{"formula": "Ga2Al2BAs5", "sg": "R3m", "case": "(11-20) surface, 3.9 Å film", "xc": "r2SCAN+rVV10", "surface energy [J/m²]": 0.63}
{"formula": "HfMoSi", "sg": "P-62m", "xc": "DFT (PBEsol)", "volume [Å³ per atom]": 16.1}
{"formula": "La2Rh", "sg": "R-3m", "xc": "r2SCAN+SOC", "theoretical band gap [eV]": 0.00}
{"formula": "Be2SbN3", "sg": "Cmc21", "xc": "PET-OMat-S (machine-learned potential)", "volume [Å³ per atom]": 9.9}